Calculated properties

We ran r²SCAN+rVV10 on RbCd(NO3)Cl2 [P6_3/mmc, #194] and found that its energy of the next band above the CBM at the same k-point, relative to the CBM is 0.11 eV, its minimum VB1–VB2 splitting over states near the VBM is 0.00 eV, its minimum eigenvalue of the hole effective-mass tensor is 8.69 m0, its mh* along the heaviest direction is 11.6 m0, its depth of the highest opposite-spin valence state below the valence band maximum is 0.00 eV and its energy separation between the highest and second-highest valence bands at the VBM k-point is 0.04 eV.